First-principles data

* N on O's site in amorphous Ga-Zn oxide (Ga:Zn = 1:2), charge -1, as a nitride ion, with N bonded to Ga at 1.88 Å, Zn at 1.93 Å, Zn at 1.95 Å, Zn at 1.96 Å: r2SCAN meta-GGA (remark: a learned potential made the glass) highest harmonic wavenumber of the defect with the host atoms frozen 672 cm⁻¹, net atomic charge of that N from Bader analysis -1.52 e
* the gas-phase dissociation RuCl2(OH)⁻ → RuCl2⁻ + OH: ωB97M-V//ωB97X-D3(BJ) (remark: not checked against measurements) 0 K dissociation energy 2.76 eV
* gas-phase dissociative ionization e⁻ + SiEt(NMe2) → SiEt + NMe2⁺ + 2 e⁻: PBE0-D3(BJ)//ωB97X-D3(BJ) (remark: not checked against measurements; a ground state's spin is unsure; the ion is taken intact, though it has a lower isomer) thermodynamic threshold energy at 0 K 12.53 eV
* otherwise hydrogen-terminated 4H-SiC(000-1) surface with steps one bilayer high, reaction F* + H* → HF(g) (recombinative desorption) at an atom of a step's edge and the lower terrace's nearest (Si-F and C-H), lateral cell area of 2.62 nm²: HSE06-D3(BJ)//r2SCAN+rVV10 with a ωB97M-V cluster correction (remark: r2SCAN+rVV10 missed its lab check on barriers; a state with two lone dangling bonds may have a lower, spin-polarized form; the saddle may be that of another motion) Ea 4.81 eV, energy barrier of the reverse surface reaction, from adsorbed products 0.02 eV
* cubic diamond (C), Ti on a lattice site (Ti_C), defect conc. 1E20/cm³, charge 0: HSE06 (partly with r2SCAN force constants) + T-matrix and Boltzmann transport (remark: the same calculation in r2SCAN missed its lab check; from a small supercell, whose images affect the defect strongly) relative lowering of the 300 K lattice thermal conductivity 77 %, extra thermal resistivity at T = 300 K 1.2 m K/kW
* hydroxyl-terminated α-Al2O3(0001) at a bridging OH coverage of 15.3 nm⁻², C atom (bonded to 2 H, C and In; one of 3 alike) of intact adsorbed InEt3, surface concentration Γ = 0.73 nm⁻²: HSE06 ΔSCF on r2SCAN+rVV10 geometries (remark: its lab check passed, but had no case like this) C 1s BE (vs. E_vac of the adsorbate-free surface, one-point calibration to experiment) 287.94 eV
* amorphous SiO2 with 4.1 OH per nm², reaction O-H* + O-Ru(EtCp)* → (O)2Ru* + EtCpH (later ligand exchange; following O-H* + Ru(EtCp)(dmpd) → O-Ru(EtCp)* + Hdmpd; the grafted Ru is bonded to one O and one OH of the surface; dmpd = 2,4-dimethylpentadienyl), 1.45 nm² cell: r2SCAN+rVV10 (remark: one patch of a glass that a learned potential made) d(H–C) at the TS (bond formed) 2.09 Å, d(Ru–O) at the TS (bond formed) 2.12 Å, TS bond length of the O–H bond that is cleaved 1.44 Å, length of the shortest of 5 scissile Ru–C bonds in the TS geometry 2.11 Å, TS bond length r(Ru–C), longest of 5 bonds broken in the reaction 2.18 Å, νi(TS), lower bound 764 cm⁻¹
* SiH3SiH adsorbed on Co/Si-terminated CoSi2(110): optB88-vdW//rev-vdW-DF2 (remark: the same calculation in rev-vdW-DF2 missed its lab check; some starts fell apart, so it may be short-lived) formation energy ΔEf with respect to gaseous SiH4 and H2 -1.44 eV